First-principles data

gaseous SiFBr2, name: dibromofluorosilyl radical | binary-encounter-Bethe (BEB) theory on Hartree-Fock orbitals with an ωB97M-V threshold (remark: not checked against measurements) | maximum total EI cross section: 10.9 Å² | electron energy E_max at peak ionization cross section: 68 eV
Ga2O3 with an amorphous structure, O atom (neighbours Ga at 1.79 Å (which has 3 O), Ga at 1.90 Å (5 O), Ga at 2.21 Å (5 O); 2.64 Å from the defect) at an O vacancy holding one H (charge 0; as H on metal; the missing O was bonded to 3 Ga; nearest metals Ga at 1.1 Å, Ga at 1.8 Å, Ga at 3.0 Å, Ga at 3.5 Å and Ga at 3.7 Å) | HSE06 on r2SCAN geometries (remark: a learned potential made the glass; this form is never the stable one in HSE06) | s contribution to the local spin moment in the PAW sphere: 0.004 electrons | l = 1 projected spin population in the atom's PAW augmentation sphere: 0.084 electrons
hydroxylated α-Al2O3(0001), with 15.3 bridging OH per nm², band of the Mo-F stretch of F bonded to Mo (mixed with the bend of OH bonded to two Al; the lower in wavenumber of 2 such; one mode per cell) at the reacting site after the step O-H* + MoF6 → O-MoF5* + HF, 1.4 nm² cell | PBEsol (remark: the product may have lower forms) | mean bond distance of the stretching bonds: 1.895 Å
Ca5Pt3 in I4/mcm, r2SCAN structure | HSE06 | ballistic conductance per unit area across the (001) plane: 0.262 ×10¹⁵ S/m² | ballistic conductance per unit area across the (100) plane: 0.228 ×10¹⁵ S/m² | ballistic conductance per unit area across the (110) plane: 0.224 ×10¹⁵ S/m² | ballistic conductance per unit area across the (101) plane: 0.248 ×10¹⁵ S/m² | ballistic conductance per unit area across the (111) plane: 0.240 ×10¹⁵ S/m²